{"formula": "ScMnGe", "sg": "P-62m", "case": "(0001) surface", "xc": "r²SCAN", "γ_surf [J/m²]": 1.69}
{"formula": "PbZrO3(0001) surface", "sg": "R-3", "xc": "r2SCAN+rVV10", "γ_surf [J/m²]": 0.18}
{"formula": "ZrTa2C3(01-12) surface", "sg": "P-3m1", "xc": "r²SCAN", "γ_surf [J/m²]": 1.73}
{"formula": "CdIn2GeAs4", "sg": "I-42m", "case": "(102) surface", "xc": "r2SCAN+rVV10", "γ_surf [J/m²]": 0.70}
{"formula": "Ta5Si3B(10-10) surface", "sg": "P63/mcm", "xc": "r²SCAN", "γ_surf [J/m²]": 2.39}
{"formula": "ZrTi2Ga4", "sg": "I4/mmm", "case": "(101) surface", "xc": "r²SCAN", "γ_surf [J/m²]": 1.54}
{"formula": "Sr3B2S6(110) surface", "sg": "C2/c", "xc": "r²SCAN", "γ_surf [J/m²]": 0.41}
{"formula": "La3Ni3Si7", "sg": "Amm2", "case": "(100) surface, no spin", "xc": "r²SCAN", "γ_surf [J/m²]": 1.36}
{"formula": "CaTi(BO3)2(10-14) surface", "sg": "R-3", "xc": "r²SCAN", "γ_surf [J/m²]": 0.81}
{"formula": "Cu5Al6(001) surface", "sg": "Immm", "xc": "r²SCAN", "γ_surf [J/m²]": 0.98}
{"formula": "Li2RuO3(001) surface", "sg": "C2/m", "xc": "r²SCAN", "γ_surf [J/m²]": 1.05}
{"formula": "ThMg16Al12", "sg": "I-43m", "case": "(110) surface", "xc": "r²SCAN", "γ_surf [J/m²]": 0.73}
{"formula": "Cd3(BO3)2", "sg": "P-1", "case": "(011) surface", "xc": "r2SCAN+rVV10", "γ_surf [J/m²]": 0.79}
{"formula": "AgBi2F12(001) surface", "sg": "P-1", "xc": "r2SCAN+D4", "γ_surf [J/m²]": 0.13}
{"formula": "cubic N2O4(110) surface", "sg": "Im-3", "xc": "r2SCAN+rVV10", "γ_surf [J/m²]": 0.15}
{"formula": "Tl3GeTe3(01-1) surface", "sg": "P-1", "xc": "r2SCAN+rVV10", "γ_surf [J/m²]": 0.26}